Crystal	Space group	System	Theory	Remark	Result
Ag2GeS2Te	Imm2, #44	sheared by +1.5% between the [001] and [100] axes	PET-MAD-S 1.6 (machine-learned potential)	-	energy relative to the unstrained structure 0.367 meV per atom; shear component of the stress tensor 0.278 GPa
Ca-Pd-Ag-Ga compound Ca2Pd3AgGa4	P-4m2, #115	(001)-plane biaxial strain: +0.5%	r²SCAN	doubtful	energy relative to the unstrained structure 0.086 meV per atom
Cu3Mg2O6Sb	R-3c, #167	(10-10)-plane biaxial strain: -1.6%	r²SCAN	-	energy relative to the unstrained structure 7.173 meV per atom; mean in-plane stress (negative in compression) -5.914 GPa
ilmenite LiNbO3	-	uniaxial strain ε = +2.25% along [1-100]	GGA-PBEsol	-	energy relative to the unstrained structure 2.508 meV per atom; σ (uniaxial, tension positive) 3.294 GPa